DFT results

compound  space group  theory  remark  ΔE_mix vs. Fm-3m NaBr and Fm-3m LiBr [meV atom⁻¹]
Na3LiBr4  Pm-3m, No. 221  r2SCAN  doubtful: the cell and its end members may not have kept one structure  17.30